When the Sr<sub>Eu</sub> defect in Au<sub>5</sub>Eu in #191 (1 in 6) is calculated with PBEsol, the energy of substitution is 0.01 eV.

We ran r²SCAN on HfO<sub>8</sub>Zr<sub>3</sub> in #8 and found that its lattice parameter a is 11.39 angstrom, its unit-cell parameter b is 4.008 angstrom and its lattice parameter c is 8.017 angstrom.

We ran PBEsol on the (10-10) face of NiAs-type CoS in #194 (8.6 Å film) and found that its specific surface energy is 0.67 J m-2.

When a sheet of Pt3SSe2Te3 in Cm (1 layer) is calculated with rev-vdW-DF2 (remark: doubtful: it includes the strain energy of another functional's geometry), the heat of formation is -0.17 eV atom⁻¹.

We ran LDA on Si substituting for As (site 2 of 2) in Ba2GeAs2 in P21/c (1 in 16) (remark: doubtful: the moment doesn't fit the electron count, so bands are partly filled on this k-mesh) and found that its total spin magnetic moment of the cell is 0.650 Bohr magnetons and its largest on-site spin moment is 0.165 Bohr magnetons.

When W substituting for Hf (4-fold site) in Hf3NbCN2 in I4mm (1 in 15) is calculated with PBEsol, the density of states within about 0.4 eV of the Fermi energy is 0.404 states/eV per atom.

When the (101) face of Ba<sub>2</sub>H<sub>2</sub>Te in #139 (12.4 Å film) is calculated with HSE06, the calculated energy gap is 2.30 eV.

When the Co<sub>Rh</sub> defect in La<sub>2</sub>NiRh<sub>3</sub> in #166 (1 in 12) is calculated with PBEsol, the density of states within about 0.4 eV of the Fermi energy is 0.698 states/eV per atom.

We ran WC on an isolated sheet of BiTi in #129 (2 layers) and found that its density of states within about 0.2 eV of the Fermi energy is 0.800 states/eV per atom.

We ran rMS-RPBEl on Ti2Ta3Si4 in P21/c (remark: doubtful: it includes the strain energy of another functional's geometry) and found that its heat of formation is -0.63 eV atom⁻¹.

When the Tl<sub>In</sub> defect (next to 2 As and 2 Te) in AgAs<sub>2</sub>In<sub>3</sub>Te<sub>2</sub> in #115 (1 in 12) is calculated with LAK (remark: doubtful: it includes the strain energy of another functional's geometry), the energy of substitution is 1.17 eV.

We ran HISS on the O<sub>i</sub> (q = 0) defect in CSc<sub>3</sub>Si in #221 (40-atom cell) (remark: doubtful: the cells may differ in a second way, such as a distortion that only some of them made, so their differences needn't come from the stated change) and found that its density of states within about 0.4 eV of the Fermi energy is 0.391 states/eV per atom.

We ran PET-OMAD-S (machine-learned potential) on the (001) surface of Hf2Pt3 in I4/mmm (7.3 Å film) and found that its specific surface energy is 1.97 J m-2.

We ran optB88-vdW on the Sn<sub>Si</sub> defect (5-fold site) in PdSi<sub>3</sub>Sr in #107 (1 in 27) and found that its density of states within about 0.4 eV of the Fermi energy is 0.330 states/eV per atom.

We ran mBEEF on the (101) face of MoSi2-type PdTi<sub>2</sub> (14.7 Å film) and found that its density of states within about 0.2 eV of the Fermi energy is 0.862 states/eV per atom.

When an isolated sheet of HfSSe<sub>3</sub>Ta in #6 (2 layers) is calculated with TM, the density of states within about 0.2 eV of the Fermi energy is 0.363 states/eV per atom.